Relaxed structures from a DFT study of the reaction Cl* + H* → HCl (ligand's removal by adsorbed hydrogen; following HCl → Cl* + H*) on bare Pt(111)

They can include metastable forms and reference structures, such as a clean host or a free molecule. Learned potentials proposed many of the starting structures, and made any amorphous part.

A slab (ClHPt64), relaxed in r2SCAN+rVV10 with the first 32 atoms held:
66
Lattice="11.1024 0 0 -5.5512 9.615 0 0 0 22.5" pbc="T T F"
Pt 0 1.603 6
Pt 2.776 1.603 6
Pt 5.551 1.603 6
Pt 8.327 1.603 6
Pt -1.388 4.006 6
Pt 1.388 4.006 6
Pt 4.163 4.006 6
Pt 6.939 4.006 6
Pt -2.776 6.41 6
Pt 0 6.41 6
Pt 2.776 6.41 6
Pt 5.551 6.41 6
Pt -4.163 8.814 6
Pt -1.388 8.814 6
Pt 1.388 8.814 6
Pt 4.163 8.814 6
Pt 1.388 0.801 8.266
Pt 4.163 0.801 8.266
Pt 6.939 0.801 8.266
Pt 9.715 0.801 8.266
Pt 0 3.205 8.266
Pt 2.776 3.205 8.266
Pt 5.551 3.205 8.266
Pt 8.327 3.205 8.266
Pt -1.388 5.609 8.266
Pt 1.388 5.609 8.266
Pt 4.163 5.609 8.266
Pt 6.939 5.609 8.266
Pt -2.776 8.012 8.266
Pt 0 8.012 8.266
Pt 2.776 8.012 8.266
Pt 5.551 8.012 8.266
Pt 2.787 -0.001 10.5
Pt 5.561 0.008 10.508
Pt 11.097 0 10.502
Pt 1.39 2.404 10.503
Pt 4.173 2.398 10.52
Pt 9.714 2.397 10.501
Pt 0.007 4.813 10.499
Pt 2.783 4.806 10.509
Pt 5.553 4.803 10.529
Pt 8.32 4.801 10.519
Pt -4.162 7.206 10.513
Pt -1.407 7.197 10.54
Pt 1.391 7.218 10.498
Pt 4.189 7.196 10.548
Pt 2.772 9.608 10.5
Pt 6.94 2.423 10.551
Pt 0.011 1.606 12.802
Pt 2.751 1.594 12.793
Pt 8.371 1.554 12.8
Pt 6.992 3.909 12.818
Pt -1.345 3.985 12.766
Pt 1.381 4 12.799
Pt 4.099 4.005 12.81
Pt 0.05 6.412 12.8
Pt 2.734 6.412 12.801
Pt -2.662 6.474 12.789
Pt 5.454 6.484 12.798
Pt -1.359 8.843 12.799
Pt 1.396 8.81 12.811
Pt 4.142 8.849 12.806
Pt -4.161 8.855 12.76
Pt 5.541 1.527 12.852
H 5.45 3.131 13.67
Cl 6.964 5.744 14.585

A slab (ClHPt64), relaxed in r2SCAN+rVV10 with the first 32 atoms held:
66
Lattice="11.1024 0 0 -5.5512 9.615 0 0 0 22.5" pbc="T T F"
Pt 0 1.603 6
Pt 2.776 1.603 6
Pt 5.551 1.603 6
Pt 8.327 1.603 6
Pt -1.388 4.006 6
Pt 1.388 4.006 6
Pt 4.163 4.006 6
Pt 6.939 4.006 6
Pt -2.776 6.41 6
Pt 0 6.41 6
Pt 2.776 6.41 6
Pt 5.551 6.41 6
Pt -4.163 8.814 6
Pt -1.388 8.814 6
Pt 1.388 8.814 6
Pt 4.163 8.814 6
Pt 1.388 0.801 8.266
Pt 4.163 0.801 8.266
Pt 6.939 0.801 8.266
Pt 9.715 0.801 8.266
Pt 0 3.205 8.266
Pt 2.776 3.205 8.266
Pt 5.551 3.205 8.266
Pt 8.327 3.205 8.266
Pt -1.388 5.609 8.266
Pt 1.388 5.609 8.266
Pt 4.163 5.609 8.266
Pt 6.939 5.609 8.266
Pt -2.776 8.012 8.266
Pt 0 8.012 8.266
Pt 2.776 8.012 8.266
Pt 5.551 8.012 8.266
Pt 2.775 0.001 10.503
Pt 5.552 0.014 10.518
Pt 8.324 0.027 10.546
Pt 1.391 2.411 10.5
Pt 4.163 2.415 10.527
Pt 6.933 2.403 10.526
Pt 9.709 2.407 10.513
Pt -2.777 4.808 10.506
Pt -0.014 4.796 10.539
Pt 2.796 4.804 10.519
Pt -1.375 7.217 10.498
Pt 1.398 7.207 10.498
Pt 4.155 7.208 10.5
Pt 6.931 7.211 10.501
Pt 5.545 9.608 10.502
Pt 5.566 4.796 10.55
Pt 8.327 1.48 12.8
Pt 0.025 1.581 12.761
Pt 2.739 1.575 12.792
Pt 5.506 1.559 12.836
Pt 1.423 4.012 12.801
Pt -1.282 4.07 12.786
Pt 6.871 4.095 12.774
Pt 0.027 6.446 12.799
Pt 2.779 6.405 12.811
Pt -2.776 6.456 12.763
Pt 5.528 6.459 12.804
Pt -4.165 8.815 12.799
Pt -1.401 8.803 12.797
Pt 1.362 8.775 12.798
Pt 4.174 8.771 12.803
Pt 4.111 4.019 12.891
H 4.924 2.835 13.879
Cl 8.367 3.198 14.557

A slab (ClHPt64), relaxed in r2SCAN+rVV10 with the first 32 atoms held:
66
Lattice="11.1024 0 0 -5.5512 9.615 0 0 0 22.5" pbc="T T F"
Pt 0 1.603 6
Pt 2.776 1.603 6
Pt 5.551 1.603 6
Pt 8.327 1.603 6
Pt -1.388 4.006 6
Pt 1.388 4.006 6
Pt 4.163 4.006 6
Pt 6.939 4.006 6
Pt -2.776 6.41 6
Pt 0 6.41 6
Pt 2.776 6.41 6
Pt 5.551 6.41 6
Pt -4.163 8.814 6
Pt -1.388 8.814 6
Pt 1.388 8.814 6
Pt 4.163 8.814 6
Pt 1.388 0.801 8.266
Pt 4.163 0.801 8.266
Pt 6.939 0.801 8.266
Pt 9.715 0.801 8.266
Pt 0 3.205 8.266
Pt 2.776 3.205 8.266
Pt 5.551 3.205 8.266
Pt 8.327 3.205 8.266
Pt -1.388 5.609 8.266
Pt 1.388 5.609 8.266
Pt 4.163 5.609 8.266
Pt 6.939 5.609 8.266
Pt -2.776 8.012 8.266
Pt 0 8.012 8.266
Pt 2.776 8.012 8.266
Pt 5.551 8.012 8.266
Pt 2.782 0.001 10.503
Pt 8.317 0.009 10.509
Pt 11.091 0 10.5
Pt 1.386 2.404 10.503
Pt 4.164 2.398 10.501
Pt 9.705 2.4 10.52
Pt -0.007 4.808 10.509
Pt 2.769 4.814 10.499
Pt 5.558 4.803 10.517
Pt 8.325 4.805 10.529
Pt -1.413 7.197 10.549
Pt 1.386 7.22 10.498
Pt 4.183 7.199 10.54
Pt 6.938 7.208 10.514
Pt 0.005 9.609 10.5
Pt 6.938 2.424 10.551
Pt 0.025 1.598 12.794
Pt 2.766 1.608 12.802
Pt 5.508 1.559 12.801
Pt 6.888 3.913 12.817
Pt -1.322 4.009 12.809
Pt 1.395 4.002 12.798
Pt 4.122 3.988 12.765
Pt 0.044 6.416 12.801
Pt 2.728 6.414 12.799
Pt -2.677 6.489 12.803
Pt 5.439 6.478 12.789
Pt 1.38 8.813 12.811
Pt 4.135 8.846 12.8
Pt -4.165 8.858 12.761
Pt -1.365 8.853 12.806
Pt 8.337 1.53 12.853
H 8.427 3.136 13.668
Cl 6.91 5.744 14.586

A slab (ClHPt64), relaxed in r2SCAN+rVV10 with the first 32 atoms held:
66
Lattice="11.1024 0 0 -5.5512 9.615 0 0 0 22.5" pbc="T T F"
Pt 0 1.602 6
Pt 2.776 1.602 6
Pt 5.551 1.602 6
Pt 8.327 1.602 6
Pt -1.388 4.006 6
Pt 1.388 4.006 6
Pt 4.163 4.006 6
Pt 6.939 4.006 6
Pt -2.776 6.41 6
Pt 0 6.41 6
Pt 2.776 6.41 6
Pt 5.551 6.41 6
Pt -4.163 8.814 6
Pt -1.388 8.814 6
Pt 1.388 8.814 6
Pt 4.163 8.814 6
Pt 1.388 0.801 8.266
Pt 4.163 0.801 8.266
Pt 6.939 0.801 8.266
Pt 9.715 0.801 8.266
Pt 0 3.205 8.266
Pt 2.776 3.205 8.266
Pt 5.551 3.205 8.266
Pt 8.327 3.205 8.266
Pt -1.388 5.609 8.266
Pt 1.388 5.609 8.266
Pt 4.163 5.609 8.266
Pt 6.939 5.609 8.266
Pt -2.776 8.012 8.266
Pt 0 8.012 8.266
Pt 2.776 8.012 8.266
Pt 5.551 8.012 8.266
Pt 2.768 0 10.5
Pt 5.558 0.013 10.51
Pt -1.389 2.429 10.54
Pt 1.384 2.397 10.5
Pt 4.167 2.406 10.522
Pt 6.938 2.398 10.518
Pt -0.002 4.808 10.511
Pt 2.79 4.808 10.51
Pt 5.545 4.811 10.518
Pt 8.316 4.802 10.52
Pt -4.142 7.198 10.54
Pt -1.389 7.209 10.511
Pt 1.364 7.198 10.542
Pt 4.161 7.219 10.499
Pt 2.781 9.609 10.498
Pt 5.543 9.61 10.502
Pt 8.331 1.546 12.798
Pt 0.016 1.562 12.805
Pt 2.76 1.594 12.795
Pt 5.544 1.562 12.845
Pt -1.385 3.884 12.789
Pt 1.414 3.985 12.76
Pt 4.125 4.022 12.845
Pt 6.939 4.008 12.797
Pt 2.817 6.419 12.803
Pt 5.504 6.442 12.8
Pt -2.881 6.474 12.791
Pt 0.104 6.471 12.79
Pt -4.192 8.849 12.805
Pt -1.396 8.847 12.762
Pt 1.415 8.846 12.802
Pt 4.162 8.813 12.819
H 5.545 3.198 13.701
Cl -1.373 5.611 14.552
